Calculated properties

the reaction Ti(CH3CH(CH3)O)4(g) + 9/4 [Al(CH3)2Cl]2(g) → Al3Ti(s) + 3/2 AlCl3(g) + 4 CH3C(CH3)O(g) + 3 CH3CCH(g) + 19/2 H2(g) by optB88-vdW//rev-vdW-DF2 (remark: this method missed its lab check, putting depositions too far uphill) => electronic energy change of the reaction, ΔE 18.53 eV, free energy of reaction, ΔG_r, at 200 °C and a partial pressure of 1 bar for each gas 7.12 eV, free energy of reaction, ΔG_r, at 300 °C and a partial pressure of 1 bar for each gas 5.19 eV, free energy of reaction, ΔG_r, at 400 °C and a partial pressure of 1 bar for each gas 3.25 eV
reaction Rh(C2H4)2(acac)(g) + 7 HCOOH(g) → Rh(s) + 16 CO(g) + 29/2 H2(g), acac: acetylacetonate by optB88-vdW//rev-vdW-DF2 (remark: this method missed its lab check, putting depositions too far uphill) => electronic energy change of the reaction, ΔE 18.93 eV, free energy of reaction, ΔG_r, at 200 °C and a partial pressure of 1 bar for each gas 0.46 eV, free energy of reaction, ΔG_r, at 300 °C and a partial pressure of 1 bar for each gas -2.62 eV, free energy of reaction, ΔG_r, at 400 °C and a partial pressure of 1 bar for each gas -5.71 eV
the reaction HCOOH(g) → 3/4 CO2(g) + 1/4 CH4(g) + 1/2 H2O(g) by optB88-vdW//rev-vdW-DF2 (remark: not checked against measurements) => electronic energy change of the reaction, ΔE -0.50 eV, free energy of reaction, ΔG_r, at 200 °C and a partial pressure of 1 bar for each gas -0.80 eV, free energy of reaction, ΔG_r, at 300 °C and a partial pressure of 1 bar for each gas -0.86 eV, free energy of reaction, ΔG_r, at 400 °C and a partial pressure of 1 bar for each gas -0.92 eV
the reaction Ni(CH2CHCH2)Cp(g) + 2 SiH3N(CH3)2(g) → NiSi2(s) + CpH(g) + CH3CHCH2(g) + 2 HN(CH3)2(g) + H2(g) by RPBE//rev-vdW-DF2 (remark: this method missed its lab check, putting depositions too far uphill) => electronic energy change of the reaction, ΔE -1.93 eV, free energy of reaction, ΔG_r, at 200 °C and a partial pressure of 1 bar for each gas -2.92 eV, free energy of reaction, ΔG_r, at 300 °C and a partial pressure of 1 bar for each gas -3.16 eV, free energy of reaction, ΔG_r, at 400 °C and a partial pressure of 1 bar for each gas -3.41 eV
reaction Ir(C2H4)2Cp(g) + 25/4 O2(g) → Ir(s) + 2 C2H4(g) + 5 CO2(g) + 5/2 H2O(g) by r²SCAN+rVV10//rev-vdW-DF2 (remark: this method missed its lab check, putting depositions too far uphill) => electronic energy change of the reaction, ΔE -26.13 eV, free energy of reaction, ΔG_r, at 200 °C and a partial pressure of 1 bar for each gas -27.53 eV, free energy of reaction, ΔG_r, at 300 °C and a partial pressure of 1 bar for each gas -27.84 eV, free energy of reaction, ΔG_r, at 400 °C and a partial pressure of 1 bar for each gas -28.15 eV
reaction 1/3 Ru3(CO)12(g) + 2 O2(g) → Ru(s) + 4 CO2(g) by RPBE//rev-vdW-DF2 (remark: this method missed its lab check, putting depositions too far uphill) => electronic energy change of the reaction, ΔE -9.50 eV, free energy of reaction, ΔG_r, at 200 °C and a partial pressure of 1 bar for each gas -10.24 eV, free energy of reaction, ΔG_r, at 300 °C and a partial pressure of 1 bar for each gas -10.40 eV, free energy of reaction, ΔG_r, at 400 °C and a partial pressure of 1 bar for each gas -10.57 eV
reaction WOF4(g) + 5/2 Si2H6(g) → WSi2(s) + 2 SiF2(g) + SiO(g) + 15/2 H2(g) by RPBE//rev-vdW-DF2 (remark: this method missed its lab check, putting depositions too far uphill) => electronic energy change of the reaction, ΔE 0.44 eV, free energy of reaction, ΔG_r, at 200 °C and a partial pressure of 1 bar for each gas -3.83 eV, free energy of reaction, ΔG_r, at 300 °C and a partial pressure of 1 bar for each gas -4.64 eV, free energy of reaction, ΔG_r, at 400 °C and a partial pressure of 1 bar for each gas -5.44 eV
reaction 4 RhAl(s) + Rh(acac)3(g) → 2 Al2O3(s) + 5 Rh(s) + 39/4 C(s) + 21/4 CH4(g), acac: acetylacetonate by RPBE//rev-vdW-DF2 (remark: this method missed its lab check, putting depositions too far uphill) => electronic energy change of the reaction, ΔE -12.14 eV, free energy of reaction, ΔG_r, at 200 °C and a partial pressure of 1 bar for each gas -14.22 eV, free energy of reaction, ΔG_r, at 300 °C and a partial pressure of 1 bar for each gas -14.56 eV, free energy of reaction, ΔG_r, at 400 °C and a partial pressure of 1 bar for each gas -14.89 eV